{"compound": "indium gallium zinc oxide", "space_group": "No. 10", "system": "vacancy–H complex (V_Ga–Hᵢ), Ga and Zn ordered in rows, charge -1, spin 1/2, about C1 symmetry, nucleus: Ga with 5 O at 1.89 to 2.15 Å, 3.86 Å from the atom with the most spin", "method": "DFT-HSE06", "remark": "this charge is never the stable one", "nuclear quadrupole coupling constant (NQCC) of gallium-69 [MHz]": 6.72, "EFG asymmetry (V_xx − V_yy)/V_zz": 0.58, "∫(ρ↑ − ρ↓) dV over the atom's Voronoi cell [electrons]": 0.001, "s-projected spin magnetization within the atom's PAW sphere [electrons]": -0.001, "atomic p spin population ρ_p (PAW sphere) [electrons]": 0.001, "d-orbital spin population in the atom's PAW sphere [electrons]": 0.001}
{"compound": "gallium mononitride", "system": "Ni at an interstitial site (Niᵢ), charge +1, spin 1/2, about Cs symmetry, nucleus: Ga with 4 N at 1.90 to 2.10 Å and 1 Ni at 2.31 Å, 2.31 Å from the atom with the most spin, mean of 2 alike", "method": "DD-PBE0 on HSE06 geometries", "remark": "the sign means little, as η is near 1", "nuclear quadrupole coupling constant (NQCC) of gallium-69 [MHz]": 33.7}
{"compound": "beta-Ga2O3", "space_group": "C2/m", "system": "Zn on Ga's site, charge +1, spin 1, on the Ga site with 4 O at a mean 1.84 Å, about Cs symmetry, nucleus: Ga with 4 O at 1.81 to 1.91 Å, 1.91 Å from the atom with the most spin, mean of 2 alike", "method": "DFT-HSE06", "nuclear quadrupole coupling constant (NQCC) of gallium-69 [MHz]": 30.8, "EFG asymmetry (V_xx − V_yy)/V_zz": 0.67, "∫(ρ↑ − ρ↓) dV over the atom's Voronoi cell [electrons]": -0.006, "s-projected spin magnetization within the atom's PAW sphere [electrons]": -0.004, "atomic p spin population ρ_p (PAW sphere) [electrons]": -0.008, "d-orbital spin population in the atom's PAW sphere [electrons]": 0.003}